formula; space group; system; functional; remark; result
anatase (TiO2); -; Mg–N defect pair (MgTi–NO), charge 0, spin 1/2, about Cs symmetry, nucleus: Ti with 5 O at 1.77 to 2.06 Å and 1 N at 2.02 Å, 2.02 Å from the atom with the most spin; HSE06; the sign means little, as η is near 1; "quadrupole coupling eQVzz/h of ⁴⁷Ti 38.1 MHz; field-gradient asymmetry η 0.91"
the aqueous cleavage of the Si-H bond of SiF3-H by F⁻ with NH4⁺; -; 3 further explicit waters, etchant at 1 mol/L, its parts already together, an alternative to the lowest path found, associative path; LC-ωPBE-D3(BJ)/SMD//B3LYP-D4; "this method missed its lab check; rough, as a constrained structure stands in for a saddle"; Gibbs energy barrier at 25 °C (largest rise from the reactants or any minimum reached first) 65.9 kJ/mol
amorphous Ga-Zn mixed oxide with a molar Ga-to-Zn ratio of 1:5; -; "Zn atom (bonded to 3 O; to 4 O without the defect; 2.48 Å from the defect) at an O vacancy (charge 0; the missing O was bonded to 2 Ga and 1 Zn; nearest metals Ga at 1.6 Å, Ga at 1.8 Å, Zn at 2.5 Å, Zn at 3.0 Å and Zn at 3.4 Å)"; HSE06 on r2SCAN geometries; "such values missed their lab check; a learned potential made the glass"; quadrupole coupling C_Q of ⁶⁷Zn 45.3 MHz
an O vacancy near the interface of SiO2 on Si0.5Ge0.5(001) strained to Si; -; 0.9 Å into the Si0.5Ge0.5 from interface 1, total charge 0, reaction: Si-Si + H2O → Si-OH + H-Si; HISS; "one path at one site in one model; the bonds that change differ from those named; not checked against measurements"; "energy of the transition state relative to the neutral site alone and H2O in the gas 0.36 eV; energy of the final state relative to the neutral site alone and H2O in the gas -1.28 eV"
amorphous In-Ga-Zn oxide (In:Ga:Zn = 2:1:3); -; "O atom (bonded to 1 In, 1 Ga and 1 Zn; 3.30 Å from the defect) at interstitial H (charge +1; as a hydroxyl; nearest metals In at 2.7 Å, In at 2.8 Å, Zn at 2.8 Å, Zn at 2.8 Å and Ga at 3.1 Å)"; r²SCAN; "such values missed their lab check; a learned potential made the glass; includes a lasting rearrangement of the glass"; "quadrupole coupling C_Q of ¹⁷O 5.02 MHz; field-gradient asymmetry η 0.48"
o-HfO2; Pca21, no. 29; N–Sr defect pair (NO–SrHf), charge 0, spin 1/2, on the O site with 3 Hf at a mean 2.10 Å, about C1 symmetry; DD-PBE0 on HSE06 geometries; the electron may be partly the host's own; "net spin on all the Hf atoms 0.01 electrons; net spin on all the N atoms 0.74 electrons; net spin on all the O atoms 0.25 electrons; net spin on all the Sr atoms 0.00 electrons"
ordered Hf0.5Zr0.5O2; Pc, no. 7; H–H defect pair (H_i–H_i), polar orthorhombic phase, Hf and Zr in alternate (001) planes, charge -2, C1 symmetry, local vibrational mode: the 2nd highest of 6; r²SCAN; -; "harmonic wavenumber 1576 cm-1; harmonic wavenumber (96-site cell, one k-point) 1577 cm-1; harmonic wavenumber (D in place of H at both of the defect's H) 1124 cm-1"
Hf0.5Zr0.5O2/SiO2/Si(001); -; "O vacancy (charge +2; 2.8 Å into the amorphous Hf0.5Zr0.5O2 from the SiO2/Hf0.5Zr0.5O2 interface nearest the channel's lower face; nearest its centre are O at 0.2 Å, Zr at 2.1 Å and Hf at 2.2 Å) in a stack"; PBEsol on HSE06 geometries; "atoms' shifts narrowly missed their lab check; one small model of the interface; atoms move off their sites; the defect has rebonded away from its first site"; "initial-state O 1s binding-energy shift caused by the defect (one atom 0.2 Å from the defect's centre) 1.02 eV; initial-state Zr 3d binding-energy shift caused by the defect (one atom 2.1 Å from the defect's centre) 0.11 eV; initial-state Hf 4f binding-energy shift caused by the defect (one atom 2.2 Å from the defect's centre) 0.60 eV; initial-state Zr 3d binding-energy shift caused by the defect (one atom 2.3 Å from the defect's centre) 0.26 eV; initial-state Zr 3d binding-energy shift caused by the defect (one atom 2.4 Å from the defect's centre) 0.24 eV; initial-state O 1s binding-energy shift caused by the defect (mean over 2 atoms 2.5 Å from the defect's centre) 0.10 eV"
wurtzite AlN; P63mc, no. 186; Li–S defect pair (LiAl–SN), charge +1, spin 1, about Cs symmetry, nucleus: Al with 4 N at 1.87 to 1.89 Å, 1.89 Å from the atom with the most spin, mean of 4 alike; DD-PBE0 on HSE06 geometries; -; "quadrupole coupling eQVzz/h of ²⁷Al -3.62 MHz; net spin on the atom (in its Voronoi cell) -0.003 electrons"
RP-type layered perovskite Ba4Zr3O10; -; (001) film at +2% biaxial strain, space group Cmce, the ideal Ruddlesden-Popper cell's axes a ≤ b; LDA; "the same calculation in r2SCAN+rVV10 missed its lab check; its symmetry isn't settled; r2SCAN+rVV10 missed a lab check of how strain shifts anatase's soft mode"; "soft-mode frequency along a 51 cm-1; soft-mode frequency along b 51 cm-1; soft-mode frequency along c 115 cm-1; soft-mode share of the ionic permittivity along a 0.12; soft-mode share of the ionic permittivity along b 0.12; soft-mode share of the ionic permittivity along c 0.10"
Si(111) with one H bonded to every outermost Si atom; -; "etch step (*Si)2SiI2 + I(g) → (*Si)SiI3 + *Si• (I• breaking the Si-Si back bond; once the site has reacted with 1 HI), 1.15 nm² cell"; RPBE//r2SCAN+rVV10; "not checked against measurements; without the halogen atom's spin-orbit coupling"; adsorption energy before reaction (negative if bound) -0.28 eV
amorphous In-Zn oxide (In:Zn = 5:1); -; O atom (bonded to 4 In at 2.09 to 2.24 Å), defect-free, quenched sample 7; r²SCAN; "such values missed their lab check; a learned potential made the glass"; "quadrupole coupling C_Q of ¹⁷O 3.24 MHz; field-gradient asymmetry η 0.81"
Ge–Ge bond oxidation in GeH2(GeH3)-GeH3 (a germanium cluster model) by H2O2 in aqueous solution; -; 3 further explicit waters, etchant at 1 mol/L, one-step oxidation; LC-ωPBE-D3(BJ)/SMD//B3LYP-D4; "this method missed its lab check; the change with temperature is unreliable; ωB97M-V's barriers for Ge and SiGe are far above those from measured etch rates"; log10 of the Eyring rate per bond in s⁻¹ (80 °C, 1 mol/L of etchant) -18.5
alpha-Al2O3; R-3c; Os on Al's site, charge -2, spin 1/2, about C1 symmetry, nucleus: Al with 6 O at 1.79 to 2.15 Å, 2.59 Å from the atom with the most spin; HSE06; "this charge is never the stable one; the isotropic part lacks core polarization"; "isotropic ²⁷Al hyperfine coupling a 26.7 MHz; axial ²⁷Al hyperfine coupling b (A∥ = a + 2b) 2.62 MHz"
ClF3/hydroxylated wz-ZnO(0001) with a bridging OH coverage of 5.6 nm⁻²; -; coverage 0.92 per nm², reacted: split into F2Cl (on O and Zn) and F (on Zn), 1 Cl-F bond opened; ωB97M-V//r2SCAN+rVV10; "not checked against measurements; the slab has an unscreened polarization field; other products may be lower"; reactive adsorption energy from the gas (negative if exothermic) -3.83 eV
HfB2; P6/mmm; dissolved Al, rich limits set by the pure elements or spontaneous vacancies, ignoring other compounds; optB86b-vdW on r2SCAN geometries; "not checked against measurements; may not be converged with the cell's size; this route is in doubt"; "equilibrium activation energy of diffusion as an interstitial, from its most stable site (Hf-rich) 10.88 eV; equilibrium activation energy of diffusion as an interstitial, from its most stable site (B-rich) 12.71 eV"